Simulation summary

r²SCAN gives Ca1 Ge2 Rh3 [P6/mmm] (-3% uniaxial strain along [0001], other dimensions held) a mean distance to the closest neighbouring atom of 2.565 Å, a minimum distance from Ca to its nearest neighbors of 3.253 Å and a d_max from Ca to its first coordination shell of 3.605 Å.